Computed values

When a recoiling Si atom in SiC (P63mc) (4H polytype, on one of the polytype's inequivalent sites, bonded to 4 C, 192-atom cell at 0 K, kicked about 3° off [11-20], 37° from pointing at a bonded neighbour, on a line that passes 0.2 Å from the Si atom 3.1 Å ahead, one trajectory after a recoil of 56.3 eV) is calculated with r2SCAN molecular dynamics, the PKA displacement at t = 415.22 fs is 2.25 Å and the PKA displacement at t = 618.98 fs is 0.11 Å.
When a recoiling O atom in HfO2 (monoclinic baddeleyite structure, axes a < b < c, β = 99°, bonded to 4 Hf, 192-atom cell at 0 K, kicked along [1 0.58 -0.25], 31° from pointing at a bonded neighbour, on a line that passes 1.0 Å from the O atom 2.8 Å ahead, one trajectory after a recoil of 35.7 eV) is calculated with r2SCAN molecular dynamics, the PKA displacement at t = 27.63 fs is 3.17 Å, the PKA displacement at t = 41.5 fs is 4.38 Å, the PKA displacement at t = 62.92 fs is 4.25 Å, the PKA displacement at t = 93.46 fs is 4.26 Å, the PKA displacement at t = 139.31 fs is 4.31 Å and the PKA displacement at t = 209.43 fs is 3.15 Å.
When a recoiling As atom in AlAs (F-43m) (bonded to 4 Al, 144-atom cell at 0 K, kicked along [-0.08 -1 -0.75], 33° from pointing at a bonded neighbour, on a line that passes 0.6 Å from the As atom 4.0 Å ahead, one trajectory after a recoil of 46.9 eV) is calculated with r2SCAN molecular dynamics, the PKA displacement at t = 60.4 fs is 3.60 Å, the PKA displacement at t = 88.87 fs is 4.03 Å, the PKA displacement at t = 134.5 fs is 4.79 Å, the PKA displacement at t = 202.69 fs is 5.71 Å, the PKA displacement at t = 299.7 fs is 5.29 Å and the PKA displacement at t = 451.07 fs is 4.94 Å.
We ran r2SCAN molecular dynamics on a primary Mo recoil in molybdenum disulfide (2H polytype, coordinated by 6 S, 150-atom supercell, T = 0 K, r2SCAN+rVV10 lattice parameters, recoil direction about 3° from [1̄010] and 38° from the direction to a bonded neighbor, impact parameter 1.5 Å with the S atom 1.9 Å ahead, single trajectory at a recoil energy of 42.8 eV) and found that its PKA displacement at t = 69.65 fs is 2.86 Å, its PKA displacement at t = 102.13 fs is 3.42 Å, its PKA displacement at t = 153.04 fs is 3.68 Å, its PKA displacement at t = 228.46 fs is 3.60 Å, its PKA displacement at t = 340.56 fs is 3.21 Å and its PKA displacement at t = 512.82 fs is 3.03 Å.
When a primary In recoil in ordered In₀.₅Ga₀.₅As (CuAu-ordered zinc-blende lattice, recoiling atom coordinated by 4 As, 144-atom supercell at 0 K, launched along [0.59 -0.24 1] (47° from the nearest bonded neighbour), 1.1 Å impact parameter on the As atom 4.7 Å ahead, one trajectory, recoil energy 13.1 eV) is calculated with r2SCAN molecular dynamics, the PKA displacement at t = 7.61 fs is 0.35 Å, the PKA displacement at t = 10.05 fs is 0.47 Å, the PKA displacement at t = 15.06 fs is 0.69 Å, the PKA displacement at t = 22.98 fs is 1.02 Å, the PKA displacement at t = 34.41 fs is 1.46 Å and the PKA displacement at t = 49.86 fs is 2.01 Å.
When a recoiling Sb atom in GaSb (F-43m) (bonded to 4 Ga, 144-atom cell at 0 K, kicked along [0.32 -0.48 1], 26° from pointing at a bonded neighbour, on a line that passes 1.2 Å from the Ga atom 2.4 Å ahead, one trajectory after a recoil of 11.9 eV) is calculated with r2SCAN molecular dynamics, the PKA displacement at t = 861.16 fs is 0.45 Å and the PKA displacement at t = 1288.66 fs is 0.79 Å.
When a primary Ga recoil in gallium nitride (No. 186) (wurtzite phase, 42.8 eV PKA bonded to 4 N, 192 atoms, T = 0 K, launched ~3° off [0001] and 3° off the vector to a bonded neighbor, aimed to miss the N atom 1.9 Å ahead by 0.1 Å, one MD run) is calculated with r2SCAN molecular dynamics, the PKA displacement at t = 58.2 fs is 2.10 Å, the PKA displacement at t = 86.02 fs is 1.89 Å, the PKA displacement at t = 129.56 fs is 1.43 Å, the PKA displacement at t = 195.35 fs is 0.05 Å, the PKA displacement at t = 290.55 fs is 1.07 Å and the PKA displacement at t = 434.49 fs is 0.36 Å.